Computed values

r2SCAN+rVV10 run on bilayer WSSe along the AbA BcB → AbA CaC sliding path (bottom layer S-W-Se, top layer Se-W-S, read upward), ε_biaxial = +4%, registry given bottom first, anions in caps (remark: not checked against measurements) finished: fixed lattice constant (a = (1 + ε)a_monolayer at the applied strain ε) = 3.366 Å, magnitude of the electrostatic potential step across a lone WSSe layer on this lattice = 0.675 V, Δ(V_vac,top − V_vac,bottom) = 97.7 mV, reversible 2D polarisation P⊥ (half the absolute change in perpendicular dipole moment per unit area) = 0.433 pC/m, interlayer BE = 20.20 meV/Å^2, energy barrier for interlayer sliding = 15.27 meV per unit cell
optB86b-vdW run on 4-layer GaS stack in AbbA BccB CbbC AccA stacking order, stacking written from the bottom layer up, anion sites capitalized (remark: not checked against measurements) finished: cell parameter a (kept at the isolated-layer value) = 3.592 Å, electrostatic potential difference (vacuum above minus vacuum below) = 0.0 mV, out-of-plane polarization P_2D (positive upward) = 0.000 pC/m
rev-vdW-DF2 run on bilayer of H-MoSeTe (Se-Mo-Te from the bottom) on H-MoSeTe (Te-Mo-Se from the bottom) sliding from AbA BcB to AbA CaC stacking, stacking written from the bottom layer up, anion sites capitalized (remark: not checked against measurements) finished: cell parameter a (kept at the isolated-layer value) = 3.409 Å, Δ(V_vac,top − V_vac,bottom) = 150.8 mV, reversible 2D polarisation P⊥ (half the absolute change in perpendicular dipole moment per unit area) = 0.668 pC/m, 2D stiffness coefficient C11 of a single layer = 101.2 N/m, 2D stiffness coefficient C12 of a single layer = 21.3 N/m
r2SCAN+rVV10 run on antiparallel bilayer of GaSe-type InS on SnSe2 sliding from AbC AccA to AbC BaaB stacking, stacking listed bottom to top, anions in uppercase, layers strained to a common in-plane lattice constant (remark: not checked against measurements) finished: lattice parameter a = 3.836 Å, ε_biax(SnSe2 layer) = 0.53 %, biaxial strain of the GaSe-type InS layer = -0.52 %, Δ(V_vac,top − V_vac,bottom) = -26.2 mV, reversible 2D polarisation P⊥ (half the absolute change in perpendicular dipole moment per unit area) = 0.116 pC/m, interlayer binding energy (in AbC AccA stacking) = 15.29 meV/Å²
r2SCAN+rVV10 run on PtSSe on ZrS2 with the S plane at the interface (S-Pt-Se upward), sliding from AbC AcB to AbC BaC stacking, stacking listed bottom to top, anions in uppercase, layers strained to a common in-plane lattice constant (remark: not checked against measurements) finished: lattice parameter a = 3.640 Å, ε_biax(ZrS2 layer) = -1.01 %, in-plane biaxial strain of the PtSSe (S-Pt-Se, bottom to top) layer = 0.92 %, magnitude of the electrostatic potential step across a lone PtSSe layer on this lattice = 0.736 V, Δ(V_vac,top − V_vac,bottom) = -116.6 mV, reversible 2D polarisation P⊥ (half the absolute change in perpendicular dipole moment per unit area) = 0.516 pC/m
DFT-LDA run on a bilayer of GaSe-type GaInS2 (S-Ga-In-S from the bottom) on GaSe sliding from AbbA BaaB to AbbA CbbC stacking, sites lettered from the bottom, anions in capitals, strained to a common lattice (remark: not checked against measurements) finished: lattice parameter a = 3.684 Å, Δ(V_vac,top − V_vac,bottom) = 2.1 mV, reversible 2D polarisation P⊥ (half the absolute change in perpendicular dipole moment per unit area) = 0.009 pC/m, sliding energy barrier out of the AbbA CbbC stacking = 16.18 meV per unit cell, sliding barrier per area (out of AbbA CbbC stacking) = 1.377 meV/Å², sliding barrier out of AbbA BaaB stacking = 14.75 meV per unit cell
rev-vdW-DF2 run on ZrSSe on HfSe2 with the S plane at the interface (S-Zr-Se upward), sliding from AbC AcB to AbC BaC stacking, stacking listed bottom to top, anions in uppercase, layers strained to a common in-plane lattice constant (remark: not checked against measurements) finished: lattice parameter a = 3.723 Å, Δ(V_vac,top − V_vac,bottom) = -96.9 mV, reversible 2D polarisation P⊥ (half the absolute change in perpendicular dipole moment per unit area) = 0.429 pC/m
DFT-LDA run on bilayer α-In2Se3-type Al2Se3 with both fourfold sides at the interface, sliding from AcBbA BcCaB to AcBbA CaAbC stacking, stacking written from the bottom layer up, anion sites capitalized (remark: not checked against measurements) finished: cell parameter a (kept at the isolated-layer value) = 3.711 Å, Δ(V_vac,top − V_vac,bottom) = -15.3 mV, reversible 2D polarisation P⊥ (half the absolute change in perpendicular dipole moment per unit area) = 0.068 pC/m, maximum interfacial shear stress between the sliding layers = 254 MPa, 2D stiffness coefficient C11 of a single layer = 102.8 N/m, 2D stiffness coefficient C12 of a single layer = 31.6 N/m
DFT-LDA run on a bilayer of HfSSe (Se-Hf-S from the bottom) on GaSe sliding from AbbA BaC to AbbA CbA stacking, sites lettered from the bottom, anions in capitals, strained to a common lattice (remark: not checked against measurements) finished: lattice parameter a = 3.663 Å, Δ(V_vac,top − V_vac,bottom) = -70.5 mV, reversible 2D polarisation P⊥ (half the absolute change in perpendicular dipole moment per unit area) = 0.312 pC/m, barrier to slide out of AbbA CbA stacking = 25.94 meV per unit cell, sliding barrier per area (out of AbbA CbA stacking) = 2.232 meV/Å², sliding barrier out of AbbA BaC stacking = 6.60 meV per unit cell
rev-vdW-DF2 run on a parallel bilayer of Sb2Te3 sliding from AbCaB CaBcA to AbCaB AbCaB stacking, sites lettered from the bottom, anions in capitals (remark: not checked against measurements) finished: cell parameter a (kept at the isolated-layer value) = 4.275 Å
DFT-LDA run on bilayer of GaSe-type In2SSe (S-In-In-Se from the bottom) sliding from AbbA BccB to AbbA CaaC stacking, stacking written from the bottom layer up, anion sites capitalized (remark: not checked against measurements) finished: cell parameter a (kept at the isolated-layer value) = 3.877 Å, Δ(V_vac,top − V_vac,bottom) = 0.8 mV, reversible 2D polarisation P⊥ (half the absolute change in perpendicular dipole moment per unit area) = 0.004 pC/m, sliding barrier (out of AbbA BccB stacking) = 21.87 meV per unit cell, sliding barrier per area (out of AbbA BccB stacking) = 1.680 meV/Å², sliding barrier (out of AbbA CaaC stacking) = 19.16 meV per unit cell
rev-vdW-DF2 run on bilayer of boron phosphide on MoSSe (Se-Mo-S from the bottom) sliding from AbA Bc to AbA Ca stacking, stacking listed bottom to top, anions in uppercase, layers strained to a common in-plane lattice constant (remark: not checked against measurements) finished: lattice parameter a = 3.218 Å
DFT-LDA run on bilayer of GaSe-type Ga2SSe (S-Ga-Ga-Se from the bottom) on GaSe sliding from AbbA BaaB to AbbA CbbC stacking, stacking listed bottom to top, anions in uppercase, layers strained to a common in-plane lattice constant (remark: not checked against measurements) finished: lattice parameter a = 3.662 Å, Δ(V_vac,top − V_vac,bottom) = 0.9 mV, reversible 2D polarisation P⊥ (half the absolute change in perpendicular dipole moment per unit area) = 0.004 pC/m, sliding energy barrier out of the AbbA CbbC stacking = 14.55 meV per unit cell, sliding barrier per area (out of AbbA CbbC stacking) = 1.253 meV/Å², sliding barrier out of AbbA BaaB stacking = 13.88 meV per unit cell
rev-vdW-DF2 run on a 6-layer stack of WSe2 in AbA BcB AbA BcB CaC AbA stacking, sites lettered from the bottom, anions in capitals (remark: not checked against measurements) finished: cell parameter a (kept at the isolated-layer value) = 3.299 Å, electrostatic potential difference (vacuum above minus vacuum below) = -160.2 mV, out-of-plane polarization P_2D (positive upward) = -1.418 pC/m
DFT-LDA run on 6-layer stack of MoS2 in AbA BcB AbA BcB CaC AbA stacking, stacking written from the bottom layer up, anion sites capitalized (remark: not checked against measurements) finished: cell parameter a (kept at the isolated-layer value) = 3.120 Å, electrostatic potential difference (vacuum above minus vacuum below) = -251.1 mV, out-of-plane polarization P_2D (positive upward) = -2.223 pC/m
r2SCAN meta-GGA run on an α-In2Se3-type monolayer of In2Te3, relaxed from a polar start, fourfold metal below and sixfold above (remark: not checked against measurements) finished: lattice parameter a = 4.356 Å, vertical centre-to-centre distance between the highest and lowest atoms = 7.33 Å, height of the middle anion above the metals' mean = 0.462 Å, out-of-plane polarization P_2D (positive upward) = -8.75 pC/m, ΔV (vacuum above minus vacuum below) = -0.988 V
DFT-LDA run on parallel bilayer heterostructure with the top MgBr2 layer translated over the bottom GaSe layer from AbbA BcA to AbbA CaB stacking, stacking listed bottom to top, anions in uppercase, layers strained to a common in-plane lattice constant (remark: not checked against measurements) finished: lattice parameter a = 3.723 Å, Δ(V_vac,top − V_vac,bottom) = 20.5 mV, reversible 2D polarisation P⊥ (half the absolute change in perpendicular dipole moment per unit area) = 0.091 pC/m, sliding barrier out of AbbA BcA stacking = 11.90 meV per unit cell, sliding barrier per area (out of AbbA BcA stacking) = 0.991 meV/Å², sliding barrier out of AbbA CaB stacking = 10.14 meV per unit cell
optB86b-vdW run on bilayer of H-WSTe (S-W-Te from the bottom) on H-WSTe (Te-W-S from the bottom) sliding from AbA BcB to AbA CaC stacking, stacking written from the bottom layer up, anion sites capitalized (remark: not checked against measurements) finished: cell parameter a (kept at the isolated-layer value) = 3.343 Å, Δ(V_vac,top − V_vac,bottom) = 164.7 mV, reversible 2D polarisation P⊥ (half the absolute change in perpendicular dipole moment per unit area) = 0.729 pC/m, 2D stiffness coefficient C11 of a single layer = 121.4 N/m, 2D stiffness coefficient C12 of a single layer = 20.5 N/m
optB86b-vdW run on bilayer of boron phosphide on WSSe (S-W-Se from the bottom) sliding from AbA Ba to AbA Cb stacking, stacking listed bottom to top, anions in uppercase, layers strained to a common in-plane lattice constant (remark: not checked against measurements) finished: lattice parameter a = 3.221 Å, Δ(V_vac,top − V_vac,bottom) = 87.8 mV, reversible 2D polarisation P⊥ (half the absolute change in perpendicular dipole moment per unit area) = 0.389 pC/m
DFT-LDA run on CuInP2Se6 monolayer, CuInP2S6 structure type, +1% isotropic in-plane strain, structural relaxation from a polar state, polarization directed upward (remark: not checked against measurements) finished: lattice parameter a = 6.366 Å, vertical centre-to-centre distance between the highest and lowest atoms = 3.43 Å, out-of-plane polarization P_2D (positive upward) = 2.73 pC/m, ΔV (vacuum above minus vacuum below) = 0.308 V, mean in-plane 2D stress, positive if tensile = 0.89 N/m
DFT-LDA run on parallel GaSe bilayer along the AbbA BccB → AbbA CaaC sliding path, layers pressed together at 4 GPa, registry given from bottom to top, anions as capital letters (remark: not checked against measurements) finished: cell parameter a (kept at the isolated-layer value) = 3.706 Å, Δ(V_vac,top − V_vac,bottom) = 121.4 mV, reversible 2D polarisation P⊥ (half the absolute change in perpendicular dipole moment per unit area) = 0.538 pC/m, energy barrier for interlayer sliding = 52.00 meV per unit cell, lateral sliding barrier divided by the in-plane cell area = 4.371 meV/Å^2, maximum interfacial shear stress between the sliding layers = 1022 MPa